Calculated properties

When Sn substituting for Mo in WMoN2 (P63/mmc) (25% Sn) is calculated with r²SCAN+rVV10, the density of states N(E) averaged over approximately E_F ± 0.4 eV is 0.390 states/eV per atom.

We ran r2SCAN on Nb5Ge3 (I4/mcm) and found that its density of states N(E) averaged over approximately E_F ± 0.4 eV is 0.403 states/eV per atom.

We ran r2SCAN on AlMoB MAB phase and found that its density of states N(E) averaged over approximately E_F ± 0.4 eV is 0.208 states/eV per atom.

We ran PBE on MoNbO4 (P2_1/c, #14) and found that its density of states N(E) averaged over approximately E_F ± 0.4 eV is 0.416 states/eV per atom, its DOS spin polarization near E_F is 56.59 % and its maximum local spin moment is 2.142 Bohr magnetons.